First-principles data

| formula | symmetry | method | remark | mixing energy relative to InGaSb2 and AlGaSb2 in the P3m1 structure [meV/atom] |
|---|---|---|---|---|
| AlIn2Ga3Sb6 | P31m | PW91 | doubtful: it includes the strain energy of another functional's geometry | -3.052 |